{"formula": "delafossite copper scandium oxide", "sg": "R3̄m", "case": "temperature: 300", "xc": "Boltzmann equation in r²SCAN+U", "average lattice thermal conductivity at 300 K (r2SCAN+U) [W m-1 K-1]": 24.5, "lowest directional κ_L at 300 K (r2SCAN+U, phonon BTE) [W m-1 K-1]": 20.63, "κ_L,max/κ_L,min at 300 K from the r²SCAN+U phonon BTE": 1.57, "average phonon linewidth-to-frequency ratio at 300 K from the Boltzmann transport equation with r2SCAN+U [%]": 1.60, "relative contribution of phonon coherences to the lattice thermal conductivity at 300 K (BTE, r2SCAN+U) [%]": 0.62}
{"formula": "orthorhombic Cu1 O4 Pd3", "sg": "Pmna", "case": "temperature: 300", "xc": "Boltzmann equation in r²SCAN+U", "remark": "without scattering by spins", "average lattice thermal conductivity at 300 K (r2SCAN+U) [W m-1 K-1]": 56.5, "lowest directional κ_L at 300 K (r2SCAN+U, phonon BTE) [W m-1 K-1]": 51.18, "κ_L,max/κ_L,min at 300 K from the r²SCAN+U phonon BTE": 1.16}
{"formula": "orthorhombic Bi1 Ga1 Mn1 O5", "sg": "Pbam", "case": "temperature: 300", "xc": "Boltzmann equation in r²SCAN+U", "remark": "without scattering by spins", "average lattice thermal conductivity at 300 K (r2SCAN+U) [W m-1 K-1]": 4.07, "lowest directional κ_L at 300 K (r2SCAN+U, phonon BTE) [W m-1 K-1]": 3.80, "κ_L,max/κ_L,min at 300 K from the r²SCAN+U phonon BTE": 1.19}
{"formula": "rhombohedral Cr1 Fe1 O3", "sg": "R3c", "case": "temperature: 300", "xc": "Boltzmann equation in r²SCAN+U", "remark": "without scattering by spins", "average lattice thermal conductivity at 300 K (r2SCAN+U) [W m-1 K-1]": 22.0, "lowest directional κ_L at 300 K (r2SCAN+U, phonon BTE) [W m-1 K-1]": 21.25, "κ_L,max/κ_L,min at 300 K from the r²SCAN+U phonon BTE": 1.11}